DFT results

compound & symmetry & case & method & result \\
\hline
La1 Se2 Tl1 & Fd$\bar{3}$m, No. 227 & - & DFT-HSE06 & theoretical smallest direct band-gap energy E$_{g}$,dir 2.46 eV \\
Ge3 Nb13 & Fm$\bar{3}$, No. 202 & spin-orbit: if heavy & r2SCAN with the coupling to phonons & linear specific heat coefficient γ$_{el}$ (r2SCAN, incl. any SOC correction) 82.42 mJ/(mol K²) \\
B1 C11 Li2 & Pmm2, No. 25 & spin-orbit: if heavy & anisotropic Eliashberg theory in r2SCAN & anisotropic Eliashberg T$_{c}$ (r2SCAN, with any spin-orbit correction) 0.0 K \\
rhombohedral GeSb$_{2}$Te$_{4}$ & - & temperature: 600, bands: hse06, doping: 19 & Boltzmann transport at a constant relaxation time (r2SCAN's bands fitted to HSE06's, with spin-orbit coupling) & S (p = 10¹⁹ cm⁻³, T = 600 K, constant τ) 282 μV K⁻¹; m*$_{cond}$ (10¹⁹ holes/cm³, 600 K) 0.20 m0; N$_{v}$*K* for 10¹⁹ holes/cm³ at T = 600 K 3.7; p-type power factor maximised over carrier concentration at 600 K for a 10 fs scattering time 39.1 μW/(cm K²); p-type PF_max (best axis, 600 K, τ = 10 fs) 40.9 μW/(cm K²); ratio of the maximum p-type power factor along the best axis to the worst-axis power factor at the same carrier concentration and 600 K 1.1 \\